DFT results

[r2SCAN+U] Sm2Mn3O8 [C2/m]: ρ = 6.03 g cm⁻³, signed distance to the hull of all other phases (positive above) = 109 meV/atom
[r2SCAN+rVV10] lithium ditellurite [C2/c]: magnetic moment per atom = 0.00 μ_B/atom
[r²SCAN] copper(II) chromate [I-4] (remark: the magnetic order is undecided): magnetic moment per atom = 0.17 μ_B/atom
[r2SCAN+U] K2CoFeO4 [Pc]: average volume per atom = 15.6 Å³/atom
[r2SCAN+rVV10] K2CaSn [Fm-3m]: average volume per atom = 36.5 Å³/atom
[GGA-PBE] Sr2RhSbO6 [P21/c]: average volume per atom = 13.0 Å³/atom
[r2SCAN+U] LiNi4O5 [C2/m]: maximum on-site magnetic moment = 1.67 μB, magnetization = 0.13 T, magnitude of the spin polarisation of the Fermi-level density of states = 100 %, energy change from FM to the most stable non-FM ordering = -39 meV per magnetic atom
[PBEsol+DMFT at 600 K with a fixed double counting] V3WMn8Al2Si2 [P4/mmm], double counting: fixed, kelvin: 600: magnetic-ion character at the poorer band edge in DMFT, set to 0 if gapless or if a wide band determines the gap = 0.0 %
[HSE] CsTlCa2F6 [Fm-3m]: average volume per atom = 18.4 Å³/atom
[r²SCAN] LaPd2As2 [P4/nmm]: ρ = 8.45 g cm⁻³, signed distance to the hull of all other phases (positive above) = -11 meV/atom, E_coh = 4.59 eV/atom, DOS at the Fermi level = 0.32 per eV per atom
[r2SCAN+rVV10] ThPtSn [F-43m]: heat of formation = -1.16 eV/atom
[HSE] calcium magnesium carbonate [R32]: calculated min. direct gap = 7.34 eV, ρ = 2.79 g cm⁻³, signed distance to the hull of all other phases (positive above) = 42 meV/atom [experimental value: CaMg(CO3)2 (dolomite, R-3): density 2.85 g/cm³ (specific gravity)]
[the RPA on formation and cohesion (on PBEsol's orbitals)] Li2MgZrO4 [P2/c] (remark: from hcp Zr): RPA formation energy = -2.94 eV/atom
[r²SCAN] K2Mn5O10 [C2/m]: maximum on-site magnetic moment = 3.16 μB, magnetization = 0.00 T, energy change from FM to the most stable non-FM ordering = -21 meV per magnetic atom
[HSE] NbSe2I2 [P-1]: calculated min. direct gap = 1.84 eV
[r2SCAN+rVV10] LiAgB2O4 [P-1]: shear modulus μ = 26.4 GPa, elastic modulus = 69.2 GPa
[PBE against the same mixture] Ta2CN [R-3m], compare: mixture: PBE energy relative to the mixture of competing phases = 107 meV/atom
[r²SCAN] SrPt2As2 [I4/mmm]: magnetic moment per atom = 0.00 μ_B/atom
[r2SCAN+rVV10] BaAgAl2Sn [P4/nmm]: magnetic moment per atom = 0.00 μ_B/atom
[r2SCAN+rVV10] chromium(III) oxychloride [Pmmn]: ρ = 3.64 g cm⁻³, signed distance to the hull of all other phases (positive above) = 29 meV/atom, E_coh = 4.70 eV/atom [experimental value: density 3.5 g/cm³]
[HSE] AgLa2O4 [I4/mmm]: average volume per atom = 15.2 Å³/atom
[PBEsol+U+V (U and V by linear response)] LiNi2CrO4 [P-1], element: Ni: PBEsol+U+V max. site moment = 2.58 μB
[r2SCAN+D4] phosphorus trichloride [Pnma]: calculated electronic band gap = 4.13 eV
[r²SCAN] NaCaBi [Pnma]: ρ = 4.92 g cm⁻³, signed distance to the hull of all other phases (positive above) = -29 meV/atom, E_coh = 2.66 eV/atom
[DD-r2SCANH with spin-orbit coupling] KBiP2O7 [P21/c]: minimum direct energy gap less the fundamental gap with the dielectric-dependent hybrid DD-r²SCANH = 0.02 eV
[r2SCAN+U] CuVF8 [P-1]: heat of formation = -2.20 eV/atom
[GGA-PBE] Eu2RuRhSi2 [P-4m2]: magnetic moment per atom = 2.41 μ_B/atom
[r2SCAN+U] MnTeO5 [P-1]: heat of formation = -1.29 eV/atom
[r2SCAN+rVV10] AgV2O2F5 [I4/mmm]: magnetic moment per atom = 0.00 μ_B/atom
[r2SCAN+U] cubic strontium manganite: magnetic moment per atom = 0.00 μ_B/atom
[r²SCAN] Y3FeAl3Ge2 [P-62m]: heat of formation = -0.71 eV/atom
[r2SCAN+D4] RhSbSe [Pmn21]: ρ = 8.18 g cm⁻³, signed distance to the hull of all other phases (positive above) = 19 meV/atom [experimental value: RhSbSe (pyrite-type derivative): density 8.56 g/cm³ (298 K, ordered, X-ray density)]